First-principles data

crystal & case & method & remark & highest filled level relative to the polar Pca21 phase's (aligned at the anions) [eV] & lowest empty level relative to the polar Pca21 phase's (aligned at the anions) [eV] \\
\hline
Sc-doped m-Hf$_{0.25}$Zr$_{0.75}$O$_{2}$ (P21/c), 6.25 cat% Sc, with 1.56% compensating O vacancies & stress-free, one quasi-random Zr23Hf7Sc2O63 cell & HSE06 on r2SCAN+rVV10 geometries & not checked against measurements & 0.00 & 0.07 \\
antipolar orthorhombic (Pbca) ZrO2 with Si on 3.12% of the cation sites and Ce on 3.12% of the cation sites & stress-free, one quasi-random Zr30SiCeO64 cell & HSE06 on r2SCAN+rVV10 geometries & not checked against measurements & 0.06 & 0.08 \\
Hf$_{0.5}$Zr$_{0.5}$O$_{2}$ in the tetragonal P42/nmc phase with 3.12% germanium and 3.12% cerium substitution on the cation sublattice & stress-free, one quasi-random Hf15Zr15GeCeO64 cell & HSE06 on r2SCAN+rVV10 geometries & not checked against measurements & -0.13 & 0.08 \\
non-polar orthorhombic (Pbcn) HfO2 with Mg on 6.25% of the cation sites and Ta on 12.5% of the cation sites & stress-free, one quasi-random Hf26Ta4Mg2O64 cell & HSE06 on r2SCAN+rVV10 geometries & not checked against measurements & -0.42 & 0.04 \\
monoclinic (P21/c) ZrO$_{2}$ with V on 12.5% of cation sites and N on 6.25% of anion sites & stress-free, one quasi-random Zr28V4O60N4 cell & HSE06 on r2SCAN+rVV10 geometries & not checked against measurements; the polar phase is strongly distorted; a more distorted form of the stress-free polar phase is lower & -0.02 & -0.05 \\
tetragonal (P42/nmc) Hf$_{0.5}$Zr$_{0.5}$O$_{2}$:Na with Na at a cation-site fraction of 6.25% and compensating V_O at an O-site fraction of 4.69% & stress-free, one quasi-random Hf15Zr15Na2O61 cell & HSE06 on r2SCAN+rVV10 geometries & not checked against measurements; the tetragonal cell is distorted, and is tetragonal only on average & -0.17 & 0.10 \\
monoclinic Hf$_{0.25}$Zr$_{0.75}$O$_{2}$, space group P21/c, with Ge substituted on 3.12% of the cation sublattice & stress-free, one quasi-random Zr24Hf7GeO64 cell & HSE06 on r2SCAN+rVV10 geometries & not checked against measurements & 0.05 & -0.26 \\
P42/nmc-phase Hf$_{0.5}$Zr$_{0.5}$O$_{2}$ whose cation sites are 6.25% La and whose anion sites are 3.12% Cl & stress-free, one quasi-random Hf15Zr15La2O62Cl2 cell & HSE06 on r2SCAN+rVV10 geometries & not checked against measurements; the tetragonal cell is distorted, and is tetragonal only on average & 0.04 & 0.03 \\